NiRhRu4(11-20) slab (P3m1), film thickness 5.3 Å by r²SCAN (remark: doubtful: the cells may be in different spin or electronic states, so their differences needn't come from the stated change) => density of states within about 0.2 eV of the Fermi level 1.189 states/eV per atom
LaNi4Zn2 (I4/mmm), (101) surface, 11.7 Å film by vdW-DF2 => density of states within about 0.2 eV of the Fermi level 0.626 states/eV per atom
Fe4IrAl5 (P4/mmm), (110) surface, 8.2 Å film by HSE06 => density of states within about 0.2 eV of the Fermi level 0.163 states/eV per atom, spin polarisation near the Fermi level 24.70 %, largest spin moment on one atom 3.011 μB
Mo2WTa3(100) slab (Cmmm), film thickness 9.2 Å by HSEsol+SOC (remark: doubtful) => density of states within about 0.2 eV of the Fermi level 0.650 states/eV per atom
NbTiCN(110) slab (I41md), film thickness 7.7 Å by HSE06 => density of states within about 0.2 eV of the Fermi level 0.237 states/eV per atom
W6Fe7 (R-3m), (10-11) surface, 4.0 Å film by PBEsol+SOC => density of states within about 0.2 eV of the Fermi level 1.271 states/eV per atom, largest spin moment on one atom 2.337 μB, largest orbital moment on one atom, in size 0.125 μB
Bi2AuSr(100) slab (P4/nmm), film thickness 4.7 Å by r2SCAN+SOC => density of states within about 0.2 eV of the Fermi level 0.501 states/eV per atom
MoVS3Se (Pm), sheet, 2 layers by rVV10 => density of states within about 0.2 eV of the Fermi level 0.626 states/eV per atom
MoPt (Pmma) by HSE06 => density of states within about 0.2 eV of the Fermi level 0.433 states/eV per atom, mean Fermi velocity 5.679 10⁵ m/s
InAg2Au (I4/mmm) by PBEsol => density of states within about 0.2 eV of the Fermi level 0.300 states/eV per atom, mean Fermi velocity 11.40 10⁵ m/s, shear modulus (Hill average) 26.95 GPa, Young's modulus (Hill average) 75.01 GPa, elastic constant C11 135.8 GPa, elastic constant C12 114.9 GPa
Au3Rh2Y3(10-10) slab (P-62m), film thickness 6.2 Å by PBEsol => density of states within about 0.2 eV of the Fermi level 0.567 states/eV per atom
B1 NpS(001) slab, film thickness 10.8 Å by PBEsol+SOC => density of states within about 0.2 eV of the Fermi level 3.172 states/eV per atom, largest spin moment on one atom 3.332 μB, largest orbital moment on one atom, in size 2.862 μB
InPt3(100) slab (I4/mmm), film thickness 4.1 Å by HSE06 => density of states within about 0.2 eV of the Fermi level 0.601 states/eV per atom
Al5Ni2(001) slab (C2/c), film thickness 13.2 Å by HSE06 => density of states within about 0.2 eV of the Fermi level 0.315 states/eV per atom
AlNi5(10-10) slab (P-62m), film thickness 14.9 Å by r²SCAN => density of states within about 0.2 eV of the Fermi level 1.032 states/eV per atom, spin polarisation near the Fermi level -54.45 %, largest spin moment on one atom 0.694 μB
Al8Cr(001) slab (I4/mmm), film thickness 3.9 Å by r²SCAN (remark: doubtful) => density of states within about 0.2 eV of the Fermi level 0.563 states/eV per atom, spin polarisation near the Fermi level -11.09 %
Ni2Co3Fe (P3m1) by PBEsol => density of states within about 0.2 eV of the Fermi level 1.165 states/eV per atom, spin polarisation near the Fermi level -59.97 %, shear modulus (Hill average) 90.97 GPa, Young's modulus (Hill average) 239.4 GPa, elastic constant C11 377.6 GPa, elastic constant C12 145.4 GPa
Al4Ir5W(110) slab (P4/mmm), film thickness 6.2 Å by HSE06 => density of states within about 0.2 eV of the Fermi level 0.432 states/eV per atom
Y3C, film, in (11-20) orientation,, thickness: approx. 7 Å by HISS+SOC => density of states within about 0.2 eV of the Fermi level 0.581 states/eV per atom
Sc6CN2 (C2/m) by HSE06 => density of states within about 0.2 eV of the Fermi level 0.449 states/eV per atom
Ga2NiBa(001) slab (Cmcm), film thickness 10.6 Å by HSE06 => density of states within about 0.2 eV of the Fermi level 0.456 states/eV per atom
TaSeTe (P3m1) by HSE06+D3(BJ) => density of states within about 0.2 eV of the Fermi level 0.519 states/eV per atom, mean Fermi velocity 5.650 10⁵ m/s
HfTaAu (P4/nmm), (100) surface, 5.1 Å film by HSE06 => density of states within about 0.2 eV of the Fermi level 0.655 states/eV per atom
Al4Ga2La(100) slab (Cmmm), film thickness 4.2 Å by TM (remark: doubtful) => density of states within about 0.2 eV of the Fermi level 0.430 states/eV per atom
Pd3Au4 (Immm), (010) surface, 9.8 Å film by HSEsol => density of states within about 0.2 eV of the Fermi level 0.290 states/eV per atom
UBaTe4(100) slab (C2/m), film thickness 12.3 Å by r²SCAN => density of states within about 0.2 eV of the Fermi level 0.442 states/eV per atom, spin polarisation near the Fermi level 69.90 %, largest spin moment on one atom 2.514 μB
NiFeCaSi2(100) slab (I-4m2), film thickness 9.7 Å by r²SCAN (remark: doubtful) => density of states within about 0.2 eV of the Fermi level 0.487 states/eV per atom, spin polarisation near the Fermi level -3.08 %, largest spin moment on one atom 2.483 μB
BiMnCa2O6(010) slab (C2/m), film thickness 8.3 Å by r²SCAN (remark: not the ground state) => density of states within about 0.2 eV of the Fermi level 0.132 states/eV per atom, spin polarisation near the Fermi level 100 %, largest spin moment on one atom 2.768 μB
IrLaCa2(010) slab (Pnma), film thickness 4.8 Å by HSE06 => density of states within about 0.2 eV of the Fermi level 0.439 states/eV per atom
Mo2WTa(010) slab (Immm), film thickness 11.2 Å by r2SCAN+SOC => density of states within about 0.2 eV of the Fermi level 0.656 states/eV per atom
MoNb2Ti(110) slab (F-43m), film thickness 6.8 Å by LDA => density of states within about 0.2 eV of the Fermi level 1.429 states/eV per atom
Au5Co(101) slab (P4/mmm), film thickness 11.1 Å by r²SCAN => density of states within about 0.2 eV of the Fermi level 0.404 states/eV per atom, spin polarisation near the Fermi level -21.06 %, largest spin moment on one atom 2.163 μB